Computed values

* clean cobalt (0001) surface, dichlorobis(cyclopentadienyl)hafnium adsorbed, 0.84 nm² cell: r2SCAN+rVV10 (remark: crowded by its periodic images; the adsorbed molecule has a nearly broken bond) closest Hf···Co contact, Hf of the molecule to Co of the surface 2.49 Å, closest C···Co contact, C of the molecule to Co of the surface 2.08 Å, closest Cl···Co contact, Cl of the molecule to Co of the surface 2.38 Å, largest relative Hf–C bond length change (elongation) in the adsorbed molecule 94 %, net Bader charge on the adsorbed molecule -0.73 e